{"formula": "FeCo3", "sg": "P4/mmm", "case": "Ni substituting for Co (next to 12 Co), 1 in 24", "xc": "PBEsol", "density of states within about 0.4 eV of the Fermi level [states/eV per atom]": 1.177, "spin polarisation near the Fermi level [%]": -41.57, "net spin moment of the cell [μB]": 56.83, "largest spin moment on one atom [μB]": 2.420}
{"formula": "Cd4TeS3", "sg": "Pm-3m", "xc": "PBEsol", "volume [Å³ per atom]": 21.6}
{"formula": "AgAl3", "sg": "Cmmm", "case": "Pd_Ag, 1 in 8", "xc": "optB88-vdW", "density of states within about 0.4 eV of the Fermi level [states/eV per atom]": 0.360}
{"formula": "Zn5S2Se2Te", "sg": "R3m", "case": "(11-20)-oriented surface, 4.0 Å film", "xc": "PBE", "electron affinity [eV]": 3.19}
{"formula": "CuSnO2", "sg": "P4mm", "xc": "MACE-MPA-0 (machine-learned potential)", "remark": "doubtful: it includes the strain energy of another functional's geometry", "energy of formation [eV per atom]": -0.94}
{"formula": "pyrite-type NiAs2", "xc": "r2SCAN", "density of states within about 0.4 eV of the Fermi level [states/eV per atom]": 0.256}
{"formula": "HfSTe", "sg": "P3m1", "case": "2D sheet, 1 layer", "xc": "LDA", "remark": "doubtful: it includes the strain energy of another functional's geometry", "energy of formation [eV per atom]": -1.19}
{"formula": "In2AlP2Sb", "sg": "P-3m1", "case": "neutral V_In, 24-atom cell, from the pure elements", "xc": "LDA", "defect formation energy [eV]": 0.86}